Computed values

Si (Fd-3m), W migration by the interstitial mechanism, diamond-cubic, charge 0 by r²SCAN (remark: only the highest hops were relaxed with spin polarisation; At the saddle of hop 1 the triplet is lower still, by 0.14 eV, so the defect may change its spin there; Yamaguchi's spin projection, with the triplet's ⟨S²⟩ of 2.16, would put the pure singlet at the saddle of hop 1 at roughly 2.6 eV; If the spin changes on the way, to 2 unpaired electrons, the barrier in r2SCAN could be as low as 2.33 eV) -> migration barrier (at least along [0 1 1]) 2.47 eV
LaAlO3 (R-3c), F migration by the interstitial mechanism, rhombohedral, charge +1 by r²SCAN (remark: With closed shells: r2SCAN's barrier changed by +0.34 eV from the smaller supercell to the larger, so it may not be converged in the cell's size; only the highest hops were relaxed with spin polarisation) -> migration barrier (at least along [1 0 0]) 2.00 eV
corundum alumina, migration of the cobalt interstitial, charge state +3 by r²SCAN (remark: only the highest hops were relaxed with spin polarisation; At the saddle of hop 2, ⟨S²⟩ is above 1, so a quintet or higher spin is mixed in too; At the saddle of hop 2 the triplet is lower still, by 0.44 eV, so the defect may change its spin there; Yamaguchi's spin projection, with the triplet's ⟨S²⟩ of 2.19, would put the pure singlet at the saddle of hop 2 at roughly 4.6 eV) -> migration barrier (at least along [0 0 1]) 3.89 eV
α-quartz silica, migration of the carbon interstitial, charge state 0 by HSE (remark: The r2SCAN search in 72 sites also met a path whose top is at only about 2.5 eV; The elastic band that sets HSE06's barrier passes through a structure 1.8 eV below both its ends) -> migration barrier (in all three dimensions) 3.41 eV
gallium phosphide (GaP), migration of the lanthanum interstitial, charge state +3 by r²SCAN -> migration barrier (in all three dimensions) 0.63 eV
tetragonal zirconia, migration of the chlorine interstitial, charge state -1 by HSE (remark: The r2SCAN search in the smaller supercell gave a path whose top lies 0.7 eV above this path's highest saddle in that same cell; With this defect the whole of the smaller supercell can distort from the tetragonal structure, and fall in r2SCAN by 1.8 eV) -> migration barrier (within the (0 0 1) plane) 1.04 eV
diamond-cubic carbon, migration of the chlorine interstitial, charge state -1 by r²SCAN (remark: only the highest hops were relaxed with spin polarisation) -> migration barrier (at least along [0 1 0]) 2.38 eV
BeO (P63mc), S migration by the vacancy mechanism, wurtzite, on O's site, paired with a vacancy of O, charge 0 by r²SCAN (remark: only the highest hops were relaxed with spin polarisation) -> migration barrier (at least along [1 2 0]) 5.00 eV